r2SCAN ΔSCF on r2SCAN+rVV10 geometries run on bare NiSi (010) substrate (Pnma axes, b < a, c), surface Ni atom (bonded to 4 Si, and to C of the adsorbate; 0.2 Å above the adsorbate-free surface's top heavy atom) beside intact adsorbed Mo(CO)6, adsorption density 0.89 nm⁻² (remark: its lab check passed, but had no case like this; the thin slab distorts; the surface is metastable, as it has a lower form; its calibration, in a metal, may not carry over; at best metastable, as a reacted form is lower; a bond of the surface opens) finished: Ni 2p3/2 binding energy (referenced to the Fermi level, calibrated to one measured line) = 853.70 eV
RPBE ΔSCF on r2SCAN+rVV10 geometries run on pristine NiAl (110) facet, surface Ni atom (bonded to H, 6 Al and 4 Ni, and to Si of the adsorbate; 0.1 Å above the adsorbate-free surface's top heavy atom; one of 2 alike) beside intact adsorbed SiH3Cl, adsorption density 1.08 nm⁻² (remark: its lab check passed, but had no case like this; partly dissociated, with a bond stretched by over 18%; at best metastable, as a reacted form is lower) finished: Ni 2p3/2 binding energy (referenced to the Fermi level, calibrated to one measured line) = 853.37 eV, Ni 2p3/2 BE shift from the substrate signal = 0.49 eV